When Al₃Ca₃N₅ in P-1, No. 2 is calculated with Boltzmann equation in r²SCAN, the share of the lattice thermal conductivity that is tunnelling between modes at 300 K by the Boltzmann equation in r2SCAN is 11.00 %, the ratio of the best direction's lattice thermal conductivity to the worst's at 300 K by the Boltzmann equation in r2SCAN is 1.39, the lattice thermal conductivity in its worst direction at 300 K by the Boltzmann equation in r2SCAN is 4.67 W/(m K), the mean width of the phonons, as a share of their frequency, in r2SCAN at 300 K is 1.6 % and the mean lattice thermal conductivity at 300 K by the Boltzmann equation in r2SCAN is 5.38 W/(m K).
We ran r²SCAN+rVV10 on the (11-2) surface of AgCd2InSe4 in Cm and found that its surface energy is 0.48 J/m2.